Relaxed structures from a DFT study of these cases:
- aniline adsorbed on chlorinated monoclinic HfO2(-111), with 2.3 terminal Cl and 6.9 bridging Cl per nm²
- the reaction Cl* + aniline → NHPh* + HCl on chlorinated monoclinic HfO2(-111), with 2.3 terminal Cl and 6.9 bridging Cl per nm²

They can include metastable forms and reference structures, such as a clean host or a free molecule. Learned potentials proposed many of the starting structures, and made any amorphous part.

A slab (C6Cl24H7Hf36NO60), relaxed in r2SCAN+rVV10 with the first 42 atoms held:
134
Lattice="11.8704 0 0 -4.9449 11.0328 0 0 0 32.5" pbc="T T F"
Cl 4.512 2.11 6
Cl -1.092 5.788 6.001
Cl 5.172 9.465 6
Cl -0.351 2.509 6.469
Cl 5.913 6.187 6.468
Cl 0.31 9.863 6.469
Cl 7.944 3.608 6.684
Cl 2.34 7.286 6.684
Cl -3.265 10.963 6.684
Cl 7.888 0.628 6.99
Cl 2.283 4.305 6.99
Cl -3.322 7.982 6.99
O 10.39 0.469 8.192
Hf 9.594 2.335 8.177
O 4.785 4.146 8.191
Hf 3.989 6.012 8.177
O -0.821 7.824 8.192
Hf -1.616 9.69 8.177
Hf 3.752 2.41 8.281
Hf -1.853 6.087 8.281
Hf 4.412 9.765 8.281
O 4.139 0.48 8.472
O -1.466 4.158 8.473
O 4.799 7.835 8.473
Hf 6.124 0.074 8.667
Hf 0.519 3.752 8.666
Hf 6.784 7.429 8.666
O 1.78 2.051 8.759
O 8.045 5.728 8.76
O 2.44 9.406 8.759
Hf 0.452 0.42 8.874
Hf 6.717 4.098 8.874
Hf 1.112 7.775 8.874
O 5.896 2.092 9.122
O 0.29 5.77 9.122
O 6.556 9.447 9.122
O -0.585 2.196 9.509
O 5.68 5.873 9.509
O 0.076 9.551 9.509
O 8.383 2.891 9.671
O 2.778 6.569 9.671
O -2.828 10.246 9.671
O 3.762 2.921 10.39
O -1.844 6.6 10.388
O 4.42 10.277 10.382
O 6.622 0.192 10.749
O 1.023 3.867 10.747
O 7.282 7.544 10.746
O 0.23 0.291 10.985
O 6.493 3.968 10.984
O 0.888 7.643 10.987
Hf 5.442 2.031 11.28
Hf -0.165 5.711 11.284
Hf 6.099 9.386 11.279
O 4.193 0.41 11.448
O -1.41 4.088 11.444
O 4.849 7.763 11.448
Hf -0.272 2.315 11.625
Hf 5.99 5.993 11.622
Hf 0.383 9.675 11.635
Hf 8.531 3.484 11.66
Hf 2.921 7.154 11.666
Hf -2.681 10.835 11.67
O 9.674 1.694 11.83
O 4.066 5.365 11.832
O -1.538 9.046 11.838
Hf 8.432 0.062 11.973
Hf 2.821 3.735 11.98
Hf -2.781 7.416 11.977
O 1.757 1.818 12.298
O 8.02 5.503 12.29
O 2.408 9.178 12.291
O 7.244 1.917 12.503
O 1.633 5.58 12.518
O -3.971 9.266 12.504
O 4.494 2.829 12.889
O -1.109 6.516 12.887
O 5.153 10.191 12.874
O -0.117 2.912 13.642
O 6.142 6.585 13.641
O 8.86 3.604 13.743
O 3.237 7.257 13.75
O 0.513 10.257 13.667
O -2.354 10.944 13.759
O 7.981 0.006 14.13
O 2.379 3.669 14.149
O -3.227 7.362 14.141
Hf 1.55 1.67 14.416
Hf 7.815 5.363 14.408
Hf 2.2 9.038 14.405
O 0.196 0.064 14.482
Hf 7.744 2.031 14.546
O 6.478 3.749 14.483
O 0.867 7.408 14.509
Hf 2.128 5.695 14.569
Hf -3.484 9.384 14.555
O 9.723 1.628 14.801
O 4.112 5.289 14.819
O -1.501 8.982 14.856
Hf 4.508 3.357 14.973
Hf -1.104 7.052 14.995
Hf 5.152 10.726 14.982
Hf -1.353 3.452 15.134
O -2.148 5.318 15.142
Hf 4.905 7.121 15.133
O 4.112 8.984 15.11
O 3.456 1.623 15.167
Hf -0.69 10.794 15.214
Cl 6.022 1.477 16.209
Cl 6.628 8.8 16.235
Cl 0.388 5.139 16.264
Cl 0.303 2.17 16.607
Cl 6.582 5.837 16.605
Cl 1.043 9.525 16.597
Cl 8.596 3.251 16.809
Cl 2.998 6.921 16.823
Cl -2.754 10.598 16.767
Cl 3.812 3.667 17.308
Cl -1.748 7.354 17.327
Cl 4.465 11.017 17.282
H 3.956 1.365 18.546
N 4.444 0.479 18.599
H -1.118 10.761 18.872
H 5.93 2.636 19.065
C 5.645 0.518 19.315
C 6.353 1.716 19.456
H 0.697 9.44 19.728
C 1.244 10.372 19.835
C 7.582 1.725 20.101
H 8.119 2.661 20.202
C 2.47 10.395 20.48
C 8.121 0.553 20.616
H 2.879 9.473 20.876
H 9.082 0.565 21.113

A slab (C6Cl24H7Hf36NO60), relaxed in r2SCAN+rVV10 with the first 42 atoms held:
134
Lattice="11.8704 0 0 -4.9449 11.0328 0 0 0 32.5" pbc="T T F"
Cl 4.512 2.11 6
Cl -1.092 5.788 6.001
Cl 5.172 9.465 6
Cl -0.351 2.509 6.469
Cl 5.913 6.187 6.468
Cl 0.31 9.863 6.469
Cl 7.944 3.608 6.684
Cl 2.34 7.286 6.684
Cl -3.265 10.963 6.684
Cl 7.888 0.628 6.99
Cl 2.283 4.305 6.99
Cl -3.322 7.982 6.99
O 10.39 0.469 8.192
Hf 9.594 2.335 8.177
O 4.785 4.146 8.191
Hf 3.989 6.012 8.177
O -0.821 7.824 8.192
Hf -1.616 9.69 8.177
Hf 3.752 2.41 8.281
Hf -1.853 6.087 8.281
Hf 4.412 9.765 8.281
O 4.139 0.48 8.472
O -1.466 4.158 8.473
O 4.799 7.835 8.473
Hf 6.124 0.074 8.667
Hf 0.519 3.752 8.666
Hf 6.784 7.429 8.666
O 1.78 2.051 8.759
O 8.045 5.728 8.76
O 2.44 9.406 8.759
Hf 0.452 0.42 8.874
Hf 6.717 4.098 8.874
Hf 1.112 7.775 8.874
O 5.896 2.092 9.122
O 0.29 5.77 9.122
O 6.556 9.447 9.122
O -0.585 2.196 9.509
O 5.68 5.873 9.509
O 0.076 9.551 9.509
O 8.383 2.891 9.671
O 2.778 6.569 9.671
O -2.828 10.246 9.671
O 3.76 2.922 10.386
O -1.845 6.599 10.389
O 4.42 10.276 10.388
O 6.623 0.19 10.747
O 1.019 3.869 10.746
O 7.284 7.545 10.747
O 0.229 0.288 10.985
O 6.495 3.967 10.985
O 0.89 7.644 10.985
Hf 5.439 2.032 11.282
Hf -0.167 5.709 11.282
Hf 6.098 9.388 11.284
O -1.413 4.088 11.448
O 4.191 0.409 11.45
O 4.852 7.764 11.451
Hf -0.273 2.316 11.623
Hf 5.993 5.992 11.623
Hf 0.386 9.67 11.623
Hf 8.528 3.478 11.668
Hf 2.923 7.156 11.666
Hf -2.683 10.832 11.668
O 9.673 1.692 11.828
O 4.067 5.369 11.831
O -1.539 9.045 11.831
Hf 8.43 0.063 11.981
Hf 2.824 3.738 11.979
Hf -2.784 7.417 11.981
O 1.754 1.82 12.293
O 8.021 5.498 12.297
O 2.414 9.176 12.295
O 7.239 1.909 12.513
O 1.633 5.588 12.514
O -3.972 9.262 12.517
O 4.496 2.842 12.88
O -1.108 6.52 12.886
O 5.156 10.198 12.884
O -0.127 2.907 13.64
O 6.144 6.584 13.643
O 0.535 10.259 13.644
O 8.848 3.587 13.75
O 3.241 7.266 13.751
O -2.366 10.938 13.752
O 7.976 0.002 14.144
O 2.373 3.68 14.141
O -3.232 7.354 14.147
Hf 1.543 1.681 14.414
Hf 7.816 5.351 14.415
Hf 2.208 9.037 14.41
O 0.207 0.055 14.505
O 6.47 3.738 14.499
O 0.869 7.418 14.502
Hf 7.733 2.025 14.569
Hf 2.126 5.701 14.565
Hf -3.48 9.378 14.572
O 9.718 1.623 14.812
O 4.109 5.303 14.814
O -1.496 8.974 14.821
Hf 4.499 3.37 14.987
Hf -1.102 7.042 14.981
Hf 5.16 10.726 14.994
O 3.461 1.631 15.113
O -2.14 5.305 15.125
Hf 4.914 7.122 15.134
O 4.123 8.984 15.117
Hf -0.697 10.8 15.138
Hf -1.346 3.44 15.152
Cl 5.982 1.46 16.257
Cl 0.386 5.153 16.256
Cl 6.646 8.826 16.27
Cl 0.331 2.177 16.592
Cl 6.579 5.849 16.607
Cl 0.972 9.518 16.609
Cl 8.558 3.26 16.789
Cl 2.989 6.939 16.82
Cl -2.62 10.62 16.816
Cl 3.807 3.664 17.289
Cl -1.827 7.343 17.298
Cl 4.437 11.022 17.288
H -0.069 6.496 19.013
H -1.785 4.808 19.227
H 1.564 6.169 19.306
C -0.989 4.1 19.441
H 9.575 2.407 19.511
N 0.607 5.919 19.49
C 10.597 2.752 19.612
C 0.325 4.569 19.58
C -0.265 1.841 19.903
C 1.339 3.647 19.867
H 11.376 0.79 20.027
C 1.043 2.302 20.025
H 2.361 3.996 19.97
H 1.846 1.607 20.245

A slab (C6Cl24H7Hf36NO60), relaxed in r2SCAN+rVV10 with the first 42 atoms held:
134
Lattice="11.8704 0 0 -4.9449 11.0328 0 0 0 32.5" pbc="T T F"
Cl 4.512 2.11 6
Cl -1.092 5.788 6.001
Cl 5.172 9.465 6
Cl -0.351 2.509 6.469
Cl 5.913 6.187 6.468
Cl 0.31 9.863 6.469
Cl 7.944 3.608 6.684
Cl 2.34 7.286 6.684
Cl -3.265 10.963 6.684
Cl 7.888 0.628 6.99
Cl 2.283 4.305 6.99
Cl -3.322 7.982 6.99
O 10.39 0.469 8.192
Hf 9.594 2.335 8.177
O 4.785 4.146 8.191
Hf 3.989 6.012 8.177
O -0.821 7.824 8.192
Hf -1.616 9.69 8.177
Hf 3.752 2.41 8.281
Hf -1.853 6.087 8.281
Hf 4.412 9.765 8.281
O 4.139 0.48 8.472
O -1.466 4.158 8.473
O 4.799 7.835 8.473
Hf 6.124 0.074 8.667
Hf 0.519 3.752 8.666
Hf 6.784 7.429 8.666
O 1.78 2.051 8.759
O 8.045 5.728 8.76
O 2.44 9.406 8.759
Hf 0.452 0.42 8.874
Hf 6.717 4.098 8.874
Hf 1.112 7.775 8.874
O 5.896 2.092 9.122
O 0.29 5.77 9.122
O 6.556 9.447 9.122
O -0.585 2.196 9.509
O 5.68 5.873 9.509
O 0.076 9.551 9.509
O 8.383 2.891 9.671
O 2.778 6.569 9.671
O -2.828 10.246 9.671
O 3.76 2.921 10.388
O -1.845 6.599 10.387
O 4.42 10.277 10.389
O 6.624 0.19 10.748
O 1.018 3.868 10.747
O 7.284 7.546 10.746
O 0.229 0.289 10.985
O 6.495 3.966 10.986
O 0.89 7.645 10.985
Hf 5.438 2.033 11.284
Hf -0.166 5.709 11.282
Hf 6.099 9.387 11.282
O 4.852 7.766 11.448
O 4.192 0.409 11.45
O -1.414 4.087 11.451
Hf -0.273 2.315 11.623
Hf 5.992 5.993 11.624
Hf 0.388 9.67 11.623
Hf 8.527 3.477 11.668
Hf 2.923 7.156 11.668
Hf -2.682 10.833 11.666
O 9.672 1.69 11.831
O 4.067 5.37 11.828
O -1.538 9.047 11.831
Hf 8.427 0.061 11.981
Hf 2.825 3.741 11.981
Hf -2.781 7.415 11.979
O 1.754 1.821 12.295
O 8.019 5.497 12.294
O 2.416 9.176 12.296
O 7.238 1.906 12.517
O 1.634 5.587 12.513
O -3.972 9.265 12.514
O 4.496 2.843 12.884
O -1.108 6.519 12.88
O 5.158 10.197 12.886
O -0.126 2.903 13.644
O 6.139 6.585 13.64
O 0.54 10.262 13.642
O 3.244 7.266 13.75
O -2.364 10.943 13.75
O 8.845 3.583 13.753
O 7.978 -0.001 14.148
O 2.371 3.68 14.144
O -3.231 7.358 14.14
Hf 1.548 1.682 14.41
Hf 7.808 5.358 14.415
Hf 2.212 9.029 14.415
O 0.209 0.063 14.503
O 6.472 3.732 14.504
O 0.865 7.416 14.499
Hf 7.731 2.023 14.571
Hf 2.128 5.703 14.569
Hf -3.479 9.378 14.564
O 9.714 1.619 14.823
O 4.113 5.301 14.811
O -1.495 8.981 14.814
Hf 4.5 3.371 14.993
Hf -1.106 7.048 14.985
Hf 5.164 10.72 14.983
O 3.464 1.629 15.115
Hf -1.357 3.445 15.139
O -2.144 5.308 15.113
O 4.125 8.984 15.128
Hf -0.691 10.8 15.133
Hf 4.919 7.118 15.151
Cl 5.986 1.471 16.27
Cl 0.376 5.14 16.257
Cl 6.653 8.826 16.253
Cl 0.314 2.165 16.609
Cl 6.593 5.851 16.593
Cl 0.975 9.527 16.606
Cl 8.59 3.264 16.816
Cl 2.953 6.937 16.788
Cl -2.616 10.618 16.818
Cl 3.775 3.666 17.287
Cl -1.803 7.344 17.287
Cl 4.454 11.02 17.303
H 6.258 10.157 19.011
H 4.502 8.516 19.234
H -3.985 9.784 19.277
C 5.279 7.788 19.444
H 3.928 6.132 19.531
N 6.924 9.563 19.479
C 4.96 6.448 19.621
C 6.607 8.221 19.574
C 5.946 5.511 19.91
C 7.598 7.272 19.858
H 5.688 4.467 20.041
C 7.266 5.937 20.022
H -3.242 7.594 19.954
H 8.05 5.221 20.241

A slab (C6Cl24H7Hf36NO60), relaxed in r2SCAN+rVV10 with the first 42 atoms held:
134
Lattice="11.8704 0 0 -4.9449 11.0328 0 0 0 32.5" pbc="T T F"
Cl 4.512 2.11 6
Cl -1.092 5.788 6.001
Cl 5.172 9.465 6
Cl -0.351 2.509 6.469
Cl 5.913 6.187 6.468
Cl 0.31 9.863 6.469
Cl 7.944 3.608 6.684
Cl 2.34 7.286 6.684
Cl -3.265 10.963 6.684
Cl 7.888 0.628 6.99
Cl 2.283 4.305 6.99
Cl -3.322 7.982 6.99
O 10.39 0.469 8.192
Hf 9.594 2.335 8.177
O 4.785 4.146 8.191
Hf 3.989 6.012 8.177
O -0.821 7.824 8.192
Hf -1.616 9.69 8.177
Hf 3.752 2.41 8.281
Hf -1.853 6.087 8.281
Hf 4.412 9.765 8.281
O 4.139 0.48 8.472
O -1.466 4.158 8.473
O 4.799 7.835 8.473
Hf 6.124 0.074 8.667
Hf 0.519 3.752 8.666
Hf 6.784 7.429 8.666
O 1.78 2.051 8.759
O 8.045 5.728 8.76
O 2.44 9.406 8.759
Hf 0.452 0.42 8.874
Hf 6.717 4.098 8.874
Hf 1.112 7.775 8.874
O 5.896 2.092 9.122
O 0.29 5.77 9.122
O 6.556 9.447 9.122
O -0.585 2.196 9.509
O 5.68 5.873 9.509
O 0.076 9.551 9.509
O 8.383 2.891 9.671
O 2.778 6.569 9.671
O -2.828 10.246 9.671
O 3.761 2.921 10.39
O -1.844 6.6 10.388
O 4.42 10.278 10.381
O 6.622 0.192 10.749
O 1.023 3.867 10.747
O 7.282 7.544 10.745
O 0.23 0.291 10.985
O 6.493 3.968 10.984
O 0.888 7.643 10.988
Hf 5.442 2.031 11.279
Hf -0.164 5.711 11.285
Hf 6.099 9.386 11.278
O 4.193 0.409 11.448
O -1.409 4.087 11.443
O 4.848 7.763 11.447
Hf -0.272 2.314 11.625
Hf 5.99 5.993 11.622
Hf 0.381 9.676 11.637
Hf 8.531 3.485 11.659
Hf 2.92 7.154 11.666
Hf -2.681 10.836 11.671
O 9.674 1.694 11.831
O 4.065 5.365 11.832
O -1.538 9.046 11.839
Hf 8.432 0.062 11.972
Hf 2.821 3.735 11.98
Hf -2.781 7.416 11.976
O 1.757 1.818 12.298
O 8.019 5.503 12.289
O 2.407 9.178 12.29
O 7.244 1.918 12.501
O 1.633 5.58 12.518
O -3.972 9.266 12.502
O 4.494 2.828 12.889
O -1.109 6.515 12.887
O 5.152 10.189 12.873
O -0.117 2.913 13.642
O 6.141 6.586 13.641
O 8.861 3.606 13.742
O 3.237 7.257 13.749
O 0.511 10.257 13.671
O -2.354 10.944 13.759
O 7.981 0.007 14.128
O 2.379 3.668 14.149
O -3.226 7.362 14.139
Hf 1.549 1.669 14.417
Hf 7.814 5.363 14.408
Hf 2.198 9.038 14.404
O 0.193 0.065 14.478
Hf 7.745 2.033 14.543
O 6.479 3.75 14.482
O 0.866 7.407 14.509
Hf 2.128 5.694 14.568
Hf -3.485 9.385 14.552
O 9.723 1.629 14.802
O 4.112 5.288 14.819
O -1.503 8.982 14.862
Hf 4.508 3.356 14.971
Hf -1.105 7.052 14.995
Hf 5.15 10.726 14.98
Hf -1.354 3.453 15.134
O -2.15 5.319 15.145
Hf 4.903 7.122 15.132
O 4.109 8.984 15.111
O 3.455 1.622 15.171
Hf -0.691 10.793 15.225
Cl 6.026 1.477 16.203
Cl 6.626 8.798 16.229
Cl 0.388 5.139 16.263
Cl 0.302 2.172 16.607
Cl 6.581 5.836 16.604
Cl 1.05 9.523 16.596
Cl 8.595 3.25 16.81
Cl 2.999 6.917 16.824
Cl -2.773 10.599 16.761
Cl 3.819 3.665 17.31
Cl -1.743 7.355 17.331
Cl 4.471 11.016 17.283
N 4.424 0.46 18.547
H 3.951 1.355 18.492
H -1.156 10.756 18.817
H 5.94 2.59 19.046
C 5.613 0.478 19.287
C 6.339 1.662 19.442
H 0.615 9.4 19.698
C 1.177 10.321 19.816
C 7.555 1.647 20.111
H 8.108 2.572 20.225
C 2.391 10.32 20.484
C 8.062 0.464 20.634
H 2.774 9.391 20.888
H 9.014 0.457 21.149

A slab (C6Cl24H7Hf36NO60), relaxed in r2SCAN+rVV10 with the first 42 atoms held:
134
Lattice="11.8704 0 0 -4.9449 11.0328 0 0 0 32.5" pbc="T T F"
Cl 4.512 2.11 6
Cl -1.092 5.788 6.001
Cl 5.172 9.465 6
Cl -0.351 2.509 6.469
Cl 5.913 6.187 6.468
Cl 0.31 9.863 6.469
Cl 7.944 3.608 6.684
Cl 2.34 7.286 6.684
Cl -3.265 10.963 6.684
Cl 7.888 0.628 6.99
Cl 2.283 4.305 6.99
Cl -3.322 7.982 6.99
O 10.39 0.469 8.192
Hf 9.594 2.335 8.177
O 4.785 4.146 8.191
Hf 3.989 6.012 8.177
O -0.821 7.824 8.192
Hf -1.616 9.69 8.177
Hf 3.752 2.41 8.281
Hf -1.853 6.087 8.281
Hf 4.412 9.765 8.281
O 4.139 0.48 8.472
O -1.466 4.158 8.473
O 4.799 7.835 8.473
Hf 6.124 0.074 8.667
Hf 0.519 3.752 8.666
Hf 6.784 7.429 8.666
O 1.78 2.051 8.759
O 8.045 5.728 8.76
O 2.44 9.406 8.759
Hf 0.452 0.42 8.874
Hf 6.717 4.098 8.874
Hf 1.112 7.775 8.874
O 5.896 2.092 9.122
O 0.29 5.77 9.122
O 6.556 9.447 9.122
O -0.585 2.196 9.509
O 5.68 5.873 9.509
O 0.076 9.551 9.509
O 8.383 2.891 9.671
O 2.778 6.569 9.671
O -2.828 10.246 9.671
O 3.76 2.921 10.387
O -1.846 6.598 10.388
O 4.42 10.276 10.389
O 6.624 0.19 10.747
O 1.019 3.868 10.747
O 7.284 7.546 10.746
O 0.229 0.288 10.985
O 6.495 3.966 10.985
O 0.89 7.645 10.985
Hf 5.438 2.033 11.283
Hf -0.167 5.71 11.282
Hf 6.099 9.386 11.283
O 4.852 7.765 11.449
O 4.191 0.409 11.451
O -1.414 4.087 11.452
Hf -0.273 2.315 11.622
Hf 5.993 5.993 11.623
Hf 0.387 9.67 11.623
Hf 8.527 3.477 11.668
Hf 2.923 7.155 11.667
Hf -2.683 10.831 11.667
O 9.672 1.69 11.829
O 4.067 5.37 11.829
O -1.538 9.046 11.829
Hf 8.428 0.062 11.981
Hf 2.825 3.74 11.98
Hf -2.781 7.415 11.982
O 1.755 1.819 12.294
O 8.019 5.498 12.296
O 2.416 9.175 12.295
O 7.239 1.906 12.517
O 1.634 5.588 12.515
O -3.973 9.262 12.517
O 4.496 2.845 12.881
O -1.107 6.522 12.881
O 5.156 10.196 12.886
O -0.124 2.902 13.642
O 6.142 6.589 13.64
O 0.539 10.26 13.642
O 8.845 3.584 13.751
O 3.242 7.266 13.752
O -2.368 10.939 13.751
O 7.977 -0.001 14.147
O 2.37 3.678 14.141
O -3.233 7.356 14.147
Hf 1.547 1.678 14.41
Hf 7.81 5.356 14.418
Hf 2.212 9.032 14.411
O 0.207 0.057 14.507
O 6.472 3.732 14.5
O 0.87 7.415 14.509
Hf 7.731 2.023 14.573
Hf 2.128 5.7 14.568
Hf -3.479 9.376 14.572
O 9.716 1.62 14.811
O 4.111 5.302 14.807
O -1.494 8.979 14.809
Hf 4.499 3.37 14.989
Hf -1.104 7.047 14.989
Hf 5.161 10.722 14.984
O 3.467 1.627 15.102
Hf -1.356 3.443 15.137
O -2.14 5.308 15.113
Hf 4.919 7.117 15.144
O 4.124 8.983 15.131
Hf -0.692 10.798 15.135
Cl 5.981 1.477 16.272
Cl 0.381 5.138 16.259
Cl 6.65 8.826 16.275
Cl 0.31 2.163 16.606
Cl 6.58 5.843 16.591
Cl 0.983 9.529 16.606
Cl 8.586 3.27 16.807
Cl 2.979 6.926 16.812
Cl -2.615 10.618 16.815
Cl 9.379 0.012 17.29
Cl 3.74 3.657 17.271
Cl -1.79 7.351 17.287
H 5.315 9.288 19.112
H 3.952 8.308 19.161
N 4.895 8.451 19.481
C 5.693 7.331 19.614
H 7.546 8.43 19.592
H 4.044 5.949 19.685
C 5.122 6.058 19.737
C 7.088 7.45 19.681
C 5.924 4.943 19.926
C 7.879 6.327 19.877
H 8.954 6.443 19.929
H 5.458 3.968 20.014
C 7.308 5.065 19.999
H 7.93 4.193 20.157

A slab (C6Cl24H7Hf36NO60), relaxed in r2SCAN+rVV10 with the first 42 atoms held:
134
Lattice="11.8704 0 0 -4.9449 11.0328 0 0 0 32.5" pbc="T T F"
Cl 4.512 2.11 6
Cl -1.092 5.788 6.001
Cl 5.172 9.465 6
Cl -0.351 2.509 6.469
Cl 5.913 6.187 6.468
Cl 0.31 9.863 6.469
Cl 7.944 3.608 6.684
Cl 2.34 7.286 6.684
Cl -3.265 10.963 6.684
Cl 7.888 0.628 6.99
Cl 2.283 4.305 6.99
Cl -3.322 7.982 6.99
O 10.39 0.469 8.192
Hf 9.594 2.335 8.177
O 4.785 4.146 8.191
Hf 3.989 6.012 8.177
O -0.821 7.824 8.192
Hf -1.616 9.69 8.177
Hf 3.752 2.41 8.281
Hf -1.853 6.087 8.281
Hf 4.412 9.765 8.281
O 4.139 0.48 8.472
O -1.466 4.158 8.473
O 4.799 7.835 8.473
Hf 6.124 0.074 8.667
Hf 0.519 3.752 8.666
Hf 6.784 7.429 8.666
O 1.78 2.051 8.759
O 8.045 5.728 8.76
O 2.44 9.406 8.759
Hf 0.452 0.42 8.874
Hf 6.717 4.098 8.874
Hf 1.112 7.775 8.874
O 5.896 2.092 9.122
O 0.29 5.77 9.122
O 6.556 9.447 9.122
O -0.585 2.196 9.509
O 5.68 5.873 9.509
O 0.076 9.551 9.509
O 8.383 2.891 9.671
O 2.778 6.569 9.671
O -2.828 10.246 9.671
O 3.76 2.921 10.388
O -1.845 6.599 10.387
O 4.42 10.277 10.39
O 6.624 0.19 10.748
O 1.018 3.868 10.747
O 7.284 7.546 10.747
O 0.229 0.289 10.985
O 6.494 3.966 10.986
O 0.89 7.645 10.985
Hf 5.438 2.033 11.284
Hf -0.166 5.71 11.282
Hf 6.099 9.387 11.283
O 4.192 0.409 11.45
O 4.852 7.765 11.448
O -1.414 4.086 11.451
Hf -0.274 2.315 11.623
Hf 5.992 5.993 11.623
Hf 0.387 9.67 11.623
Hf 8.527 3.477 11.668
Hf 2.923 7.156 11.667
Hf -2.683 10.833 11.666
O 9.672 1.69 11.832
O 4.067 5.369 11.829
O -1.538 9.047 11.829
Hf 8.427 0.061 11.982
Hf 2.824 3.74 11.98
Hf -2.782 7.416 11.98
O 1.754 1.821 12.295
O 8.019 5.497 12.294
O 2.415 9.175 12.296
O 7.238 1.907 12.518
O 1.634 5.587 12.513
O -3.972 9.265 12.514
O 4.497 2.843 12.885
O -1.109 6.519 12.881
O 5.157 10.196 12.887
O -0.124 2.904 13.644
O 6.137 6.582 13.64
O 0.538 10.26 13.643
O 3.243 7.265 13.75
O -2.364 10.944 13.749
O 8.845 3.583 13.753
O 7.977 0 14.146
O 2.372 3.681 14.144
O -3.233 7.357 14.142
Hf 1.548 1.68 14.41
Hf 7.809 5.358 14.414
Hf 2.208 9.03 14.413
O 0.208 0.065 14.5
O 6.472 3.733 14.507
O 0.865 7.414 14.5
Hf 7.731 2.022 14.572
Hf 2.128 5.703 14.567
Hf -3.481 9.379 14.568
O 9.715 1.619 14.822
O 4.112 5.302 14.818
O -1.496 8.978 14.81
Hf 4.5 3.371 14.992
Hf -1.107 7.048 14.986
Hf 5.163 10.719 14.984
O 3.462 1.631 15.119
Hf -1.357 3.444 15.137
O -2.144 5.308 15.115
Hf 4.919 7.122 15.148
O 4.119 8.984 15.126
Hf -0.695 10.8 15.135
Cl 6.644 8.831 16.246
Cl 5.985 1.469 16.269
Cl 0.379 5.136 16.257
Cl 0.31 2.16 16.61
Cl 6.597 5.856 16.594
Cl 0.971 9.526 16.607
Cl 8.59 3.265 16.818
Cl 2.954 6.939 16.792
Cl -2.618 10.61 16.811
Cl 3.784 3.667 17.294
Cl -1.795 7.341 17.292
Cl 4.428 11.02 17.298
H 4.546 8.512 19.128
N 6.987 9.532 19.3
H 6.24 10.208 19.299
C 5.31 7.789 19.398
H 3.947 6.142 19.488
C 4.977 6.457 19.606
C 6.635 8.217 19.554
H -4.035 9.861 19.73
C 7.61 7.276 19.906
C 5.947 5.526 19.957
H -3.228 7.593 20.012
H 5.68 4.487 20.107
C 7.265 5.949 20.103
H 8.037 5.236 20.371

A slab (C6Cl23H6Hf36NO60), relaxed in r2SCAN+rVV10 with the first 42 atoms held:
132
Lattice="11.8704 0 0 -4.9449 11.0328 0 0 0 32.5" pbc="T T F"
Cl 4.511 2.11 6
Cl -1.092 5.788 6.001
Cl 5.171 9.465 6
Cl -0.351 2.509 6.469
Cl 5.913 6.187 6.468
Cl 0.31 9.863 6.469
Cl 7.944 3.608 6.684
Cl 2.34 7.286 6.684
Cl -3.265 10.963 6.684
Cl 7.888 0.628 6.99
Cl 2.283 4.305 6.99
Cl -3.322 7.982 6.99
O 10.39 0.469 8.192
Hf 9.594 2.335 8.177
O 4.785 4.146 8.191
Hf 3.989 6.012 8.177
O -0.821 7.824 8.192
Hf -1.616 9.69 8.177
Hf 3.752 2.41 8.281
Hf -1.853 6.087 8.281
Hf 4.413 9.765 8.281
O 4.139 0.48 8.472
O -1.466 4.158 8.473
O 4.799 7.835 8.473
Hf 6.124 0.074 8.667
Hf 0.519 3.752 8.666
Hf 6.784 7.429 8.666
O 1.78 2.051 8.759
O 8.045 5.729 8.76
O 2.44 9.406 8.759
Hf 0.452 0.42 8.874
Hf 6.717 4.098 8.874
Hf 1.112 7.775 8.874
O 5.896 2.092 9.122
O 0.29 5.77 9.121
O 6.556 9.447 9.121
O -0.585 2.196 9.509
O 5.681 5.873 9.509
O 0.076 9.551 9.509
O 8.383 2.891 9.671
O 2.777 6.569 9.671
O -2.828 10.246 9.671
O 3.76 2.921 10.388
O -1.845 6.603 10.384
O 4.421 10.277 10.389
O 6.623 0.193 10.749
O 1.02 3.865 10.749
O 7.285 7.546 10.748
O 0.23 0.287 10.986
O 6.494 3.968 10.984
O 0.888 7.645 10.986
Hf 5.438 2.033 11.282
Hf -0.17 5.708 11.288
Hf 6.101 9.387 11.284
O 4.189 0.408 11.448
O -1.416 4.081 11.435
O 4.852 7.766 11.45
Hf -0.277 2.317 11.624
Hf 5.993 5.996 11.622
Hf 0.388 9.67 11.622
Hf 8.527 3.481 11.665
Hf 2.923 7.158 11.662
Hf -2.683 10.829 11.668
O 9.67 1.694 11.831
O 4.068 5.369 11.828
O -1.535 9.043 11.843
Hf 8.431 0.063 11.981
Hf 2.823 3.742 11.979
Hf -2.768 7.404 11.987
O 1.748 1.817 12.297
O 8.014 5.498 12.296
O 2.414 9.179 12.29
O 7.243 1.919 12.511
O 1.636 5.593 12.508
O -3.97 9.26 12.522
O 4.493 2.834 12.886
O -1.126 6.475 12.882
O 5.16 10.201 12.884
O -0.136 2.915 13.649
O 6.139 6.588 13.647
O 0.531 10.262 13.64
O 3.241 7.27 13.745
O 8.859 3.614 13.762
O -2.365 10.941 13.756
O 7.972 0.007 14.143
O 2.368 3.684 14.134
O -3.231 7.353 14.161
Hf 1.532 1.689 14.407
Hf 7.807 5.363 14.413
Hf 2.203 9.032 14.405
O 0.214 0.053 14.521
O 6.469 3.745 14.5
O 0.865 7.43 14.52
Hf 7.73 2.028 14.565
Hf 2.114 5.715 14.557
Hf -3.476 9.375 14.567
O 9.719 1.622 14.793
O 4.101 5.306 14.811
O -1.499 8.984 14.864
Hf 4.485 3.376 14.986
Hf 5.161 10.727 14.992
O 3.434 1.636 15.129
Hf -1.129 7.041 15.065
Hf 4.903 7.123 15.139
O 4.126 8.987 15.112
Hf -0.698 10.814 15.127
Hf -1.367 3.45 15.157
O -2.2 5.312 15.266
Cl 5.955 1.492 16.242
Cl 0.395 5.102 16.232
Cl 6.661 8.808 16.269
Cl 0.296 2.143 16.614
Cl 6.566 5.828 16.614
Cl 1.043 9.592 16.601
Cl 8.552 3.142 16.809
Cl 2.977 6.941 16.815
Cl -2.579 10.596 16.871
N -1.384 7.447 17.078
Cl 3.767 3.672 17.287
H -1.252 8.431 17.281
Cl 4.473 10.996 17.298
H 8.99 5.437 17.92
C -1.21 6.714 18.268
C -2.036 5.631 18.564
H 0.493 7.853 18.927
C -0.159 7.014 19.145
C -1.791 4.831 19.673
H 9.429 3.988 19.876
C 0.076 6.219 20.257
C -0.728 5.115 20.522
H 0.906 6.454 20.913
H -0.532 4.488 21.383
